Simulation summary

Crystal, Space group, System, Functional, Remark, Result
PtNbGe, P-6m2, "(11-20) surface plane, 8.6 Å film", DFT (LDA), -, density of states N(E) averaged over approximately E_F ± 0.2 eV 0.601 states/eV per atom
IrLaGe, P63/mmc, "(11-20) surface plane, 4.3 Å film", DFT (PBEsol), doubtful, density of states N(E) averaged over approximately E_F ± 0.2 eV 0.522 states/eV per atom
NbZr2CN2, P-3m1, "(11-20) surface plane, 9.6 Å film", optB88-vdW, -, density of states N(E) averaged over approximately E_F ± 0.2 eV 0.357 states/eV per atom
Ca2NiC2, P-3m1, "(010) surface, 6.6 Å film", vdW-DF-C09, -, density of states N(E) averaged over approximately E_F ± 0.2 eV 0.407 states/eV per atom
Ag2Au6Mn, C2/m, "(001) surface plane, 16.4 Å film", DFT (LDA), -, density of states N(E) averaged over approximately E_F ± 0.2 eV 0.356 states/eV per atom; spin polarisation near the Fermi level -15.84 %; largest single-site spin moment (m_max) 4.131 μB
Ba6Mg2In, Fmmm, -, DFT (PBEsol), -, density of states N(E) averaged over approximately E_F ± 0.2 eV 1.034 states/eV per atom; arithmetic mean of the Voigt and Reuss shear moduli 9.26 GPa; E_VRH 22.75 GPa; Poisson's ratio (Voigt–Reuss–Hill average) 0.228; longitudinal wave velocity of the polycrystalline aggregate 2.560 km s⁻¹; transverse wave speed c_T in a polycrystalline solid 1.520 km s⁻¹
RhCr, P4/mmm, -, HISS, -, density of states N(E) averaged over approximately E_F ± 0.2 eV 0.467 states/eV per atom; Fermi velocity averaged over the Fermi surface 7.314 10⁵ m/s
NiPdFeMn, P3m1, "(11-20) surface plane, 7.7 Å film", DFT (r2SCAN), -, density of states N(E) averaged over approximately E_F ± 0.2 eV 0.695 states/eV per atom; spin polarisation near the Fermi level -51.05 %; largest single-site spin moment (m_max) 4.082 μB
Ni4Pd4Rh, -, "(100)-oriented film, about 8 Å thick (on the ordered crystal's own axes), with Co for the outermost Ni", hybrid DFT (HSE06), -, density of states N(E) averaged over approximately E_F ± 0.2 eV 0.252 states/eV per atom; spin polarisation near the Fermi level -8.17 %; largest single-site spin moment (m_max) 2.432 μB
CaIr2SiGe, P4/nmm, "(100) surface, 4.1 Å film", DFT (r2SCAN), -, density of states N(E) averaged over approximately E_F ± 0.2 eV 0.478 states/eV per atom
Al3CoRh2, P4/mmm, -, LDA (VWN), -, density of states N(E) averaged over approximately E_F ± 0.2 eV 0.336 states/eV per atom; largest single-site spin moment (m_max) 0.000 μB
Co2Si3, -, "(0001) film, about 9 Å thick, with Al for the outermost Si", TM, -, density of states N(E) averaged over approximately E_F ± 0.2 eV 0.297 states/eV per atom
PdIr2Fe, R3m, "(11-20) surface plane, 5.4 Å film", HISS, -, density of states N(E) averaged over approximately E_F ± 0.2 eV 0.364 states/eV per atom; spin polarisation near the Fermi level 25.36 %; largest single-site spin moment (m_max) 3.557 μB
MgLaAgIn, F-43m, "(110) surface, 7.7 Å film", r2SCAN+SOC, -, density of states N(E) averaged over approximately E_F ± 0.2 eV 0.504 states/eV per atom
Mo4W5, -, "(100)-oriented film, about 9 Å thick, with Ta for the outermost W", hybrid DFT (HSE06), doubtful, density of states N(E) averaged over approximately E_F ± 0.2 eV 0.568 states/eV per atom
HfPt2Au, -, "(110) film, about 12 Å thick, with Pd for the outermost Au", hybrid DFT (HSE06), -, density of states N(E) averaged over approximately E_F ± 0.2 eV 0.265 states/eV per atom
Hf2In5, P4/mbm, "(100) surface, 10.2 Å film", hybrid DFT (HSE06), -, density of states N(E) averaged over approximately E_F ± 0.2 eV 0.554 states/eV per atom
ZnRhY, P-62m, "(10-10) surface plane, 12.2 Å film", DFT (PBEsol), doubtful, density of states N(E) averaged over approximately E_F ± 0.2 eV 0.410 states/eV per atom
Ti3RhPt2, -, "(110) film, about 8 Å thick ({110} on the underlying tetragonal axes), with Ni for the outermost Pt", DFT (r2SCAN), -, density of states N(E) averaged over approximately E_F ± 0.2 eV 1.318 states/eV per atom
GaAgSr2, Amm2, "(010) surface plane, 6.8 Å film", BLYP, -, density of states N(E) averaged over approximately E_F ± 0.2 eV 0.784 states/eV per atom
CaPt3P, I4mm, "(100) surface, 6.0 Å film", HSEsol+SOC, doubtful, density of states N(E) averaged over approximately E_F ± 0.2 eV 0.334 states/eV per atom
AlFe2, I41/amd, "(001) surface plane, 16.7 Å film", GAM, -, density of states N(E) averaged over approximately E_F ± 0.2 eV 0.696 states/eV per atom; spin polarisation near the Fermi level -42.05 %; largest single-site spin moment (m_max) 2.655 μB
NbTaSi, Fmmm, -, vdW-DF2, -, density of states N(E) averaged over approximately E_F ± 0.2 eV 0.629 states/eV per atom
Ti2MoCu, P4/mmm, "(110) surface, 4.5 Å film", hybrid DFT (HSE06), -, density of states N(E) averaged over approximately E_F ± 0.2 eV 0.740 states/eV per atom
Cu2YSi2, -, "(100)-oriented film, about 8 Å thick, with Ag for the outermost Cu", hybrid DFT (HSE06), -, density of states N(E) averaged over approximately E_F ± 0.2 eV 0.311 states/eV per atom
ordered Ta1.5Nb0.5Mn, -, "(110)-oriented film, about 9 Å thick ({110} on the underlying cubic axes), with Co for the outermost Mn", DFT (PBEsol), -, density of states N(E) averaged over approximately E_F ± 0.2 eV 0.941 states/eV per atom
GaAuZr, -, "(11-20)-oriented film, about 9 Å thick, with Ag for the outermost Au", DFT (PBEsol), -, density of states N(E) averaged over approximately E_F ± 0.2 eV 0.950 states/eV per atom
Pd2B, Pnnm, "(110) surface, 10.4 Å film", vdW-DF, -, density of states N(E) averaged over approximately E_F ± 0.2 eV 0.291 states/eV per atom
Y2GeSb, Cmcm, "(001) surface plane, 8.2 Å film", hybrid DFT (HSE06), -, density of states N(E) averaged over approximately E_F ± 0.2 eV 0.262 states/eV per atom
CoAg3Cu2, C2/m, "(110) surface, 10.3 Å film", r2SCAN+rVV10, -, density of states N(E) averaged over approximately E_F ± 0.2 eV 0.347 states/eV per atom; spin polarisation near the Fermi level -21.35 %; largest single-site spin moment (m_max) 2.008 μB
InAg2, -, "(101)-oriented film, about 8 Å thick ({610} on the underlying cubic axes)", hybrid DFT (HSE06), -, density of states N(E) averaged over approximately E_F ± 0.2 eV 0.330 states/eV per atom
Pd2Pt3, -, "(110)-oriented film, about 8 Å thick ({100} on the underlying cubic axes), with Au for the outermost Pd", hybrid DFT (HSE06), -, density of states N(E) averaged over approximately E_F ± 0.2 eV 0.868 states/eV per atom